First-principles data

stannite Cu₂CoSiS₄; HISS (remark: not the ground state); calculated E$_{gap}$ 2.50 eV
Sc$_4$Pd$_3$PtBi$_4$ (P$\bar{4}$3m), on the lattice of Gd4Pd3PtBi4; DFT-r2SCAN; calculated E$_{gap}$ 0.00 eV
Pb$_2$Cd$_2$S$_3$Se (R$\bar{3}$m); DFT-HSE06; calculated E$_{gap}$ 1.23 eV
AuCu$_2$SbS$_4$ (I$\bar{4}$2m); DFT-HSE06 (remark: doubtful); calculated E$_{gap}$ 0.53 eV
TiZr$_3$S$_5$Se$_3$ (P3m1); optB86b-vdW (remark: doubtful: the gap is so narrow that the bands may be crossed or inverted); calculated E$_{gap}$ 0.09 eV
TaNb3Ni4Ga4 (P-43m); DFT-HSE06; calculated E$_{gap}$ 0.22 eV
InAlPAs (Pmm2); DFT-HSE06; calculated E$_{gap}$ 1.84 eV
In$_6$WO$_{12}$ (R$\bar{3}$); DFT-PBEsol; calculated E$_{gap}$ 2.03 eV